When rhombohedral LiMgTi2VC2O3 (R3m, no. 160) is calculated with DFT-r2SCAN, the bulk modulus is 174 GPa.